When the second transition state in the aqueous oxidation of the Si-Si bond of SiH2-Si on an edge of a ten-atom cage cut from silicon and capped with H, as on a (100) face (a cluster model of silicon) by HO2⁻ (3 further explicit waters, etchant at 1 mol/L, multistep oxidation; at this point: Si-O forms, Si-Si breaks and O-O breaks) is calculated with ωB97M-V/SMD//B3LYP-D4, the Wiberg bond index of the Si–Si bond to the leaving group is 0.60, the IAO charge on the central Si atom is 0.62 e and the charge of the departing Si atom in the intrinsic atomic orbital basis is -0.06 e.